First-principles data

Calculations on the (100) surface of tetragonal SnTe3 (P4/nmm) (6.6 Å thick) with r2SCAN+SOC yield a DOS within ~0.2 eV of EF of 0.335 states/eV per atom. With PBEsol, we obtain for the (110) surface of tetragonal MoNi2Cu (P4/mmm) (3.7 Å thick) a DOS within ~0.2 eV of EF of 1.328 states/eV per atom. Calculations on the (0001) surface of hexagonal PtCu3 (P6_3/mmc) (8.4 Å thick) with BLYP yield a DOS within ~0.2 eV of EF of 0.346 states/eV per atom. With r2SCAN, we obtain for the (010) surface of monoclinic CoNiTe4 (C2/m) (3.8 Å thick) a DOS within ~0.2 eV of EF of 0.694 states/eV per atom. Calculations on the (11-20) surface of rhombohedral MgSc2Au4In (R-3m) (7.0 Å thick) with r2SCAN yield a DOS within ~0.2 eV of EF of 0.519 states/eV per atom. With r2SCAN+SOC, we obtain for AuSn2 (C2/c) a DOS within ~0.2 eV of EF of 0.401 states/eV per atom. With HSE12, we obtain for the (100) surface of tetragonal TaNb2Si2 (P4/mbm) (13.4 Å thick) a DOS within ~0.2 eV of EF of 0.310 states/eV per atom. Calculations on a (100) surface slab of Ta4Cr (thickness ≈ 7 Å, indexed as {210} in the underlying cubic cell, Hf substituted for the outermost Ta) with WC yield a DOS within ~0.2 eV of EF of 1.305 states/eV per atom.